DFT results

When an unsupported 6-cation-layer Hf0.5Zr0.5O2 (110) slab cleaved from the tetragonal P42/nmc phase (indexed on a 3.6 × 3.6 × 5.2 Å cell, Hf and Zr in alternate planes, with 2 H2O taken up on each face per 26 Å² cell) is calculated with HSE06 on r2SCAN+rVV10 geometries (remark: the same calculation in r2SCAN+rVV10 missed its lab check; it may have no barrier to the lower form; only metastable), the surface energy per unit area (mean of both faces, relative to the crystal and free H2O at 0 K) is -0.13 J m⁻² and the total-energy change on adsorption per H2O added to the pristine slab (negative if stabilizing) is -1.588 eV.
We ran LDA on r2SCAN+rVV10 geometries on an unsupported 8-cation-layer ZrO2 (112) slab cleaved from the tetragonal P42/nmc phase (indexed on a 3.6 × 3.6 × 5.2 Å cell, with 2 × (O replaced by 2 F) on each face per 37 Å² cell) (remark: not checked against measurements) and found that its surface energy per unit area (mean of both faces, relative to the crystal and free HF and H2O at 0 K) is -0.47 J m⁻², its energy above the monoclinic bulk (space group P21/c), with HF and H2O referenced to the free molecules at 0 K is -82.1 meV per cation, its energy of the parent bulk crystal relative to the bulk monoclinic (P21/c) phase is 54.7 meV per cation, its reaction energy relative to the bare film per O replaced by 2 F, consuming HF and releasing H2O (negative if favorable) is -2.622 eV and its absolute vacuum-level difference between the two surfaces is 0.00 eV.
When a slab model of the monoclinic HfO2 (010) surface (P21/c, free-standing, 8 cation layers) (bare) is calculated with r2SCAN+rVV10 (remark: not checked against measurements), the surface energy per unit area (mean of both faces) is 1.82 J m⁻², the energy with respect to the bulk monoclinic (P21/c) phase is 373.5 meV per cation and the absolute vacuum-level difference between the two surfaces is 0.00 eV.
We ran r2SCAN+rVV10//rev-vdW-DF2 on a (3 1 0)-oriented surface of cobalt monosilicide (CoSi) (space group P213) (outer planes as cut: Co/Si/Co/Co at depths of 0.0/0.3/0.4/0.5 Å) (remark: not checked against measurements) and found that its surface energy per unit area (at mid-range chemical potentials) is 2.80 J m⁻².